DFT results

According to r2SCAN, TiIrSi in Pnma has a net magnetic moment of 0.00 μB per atom.
According to r²SCAN+rVV10, Ca(SCN)2 in P4_2/nmc has a net magnetic moment of 0.00 μB per atom.
According to PBEsol, LiCu3S8 in R-3 has a net magnetic moment of 0.00 μB per atom.
According to HSE06, Rb2AgPdCl5 in Cmmm has a net magnetic moment of 0.00 μB per atom.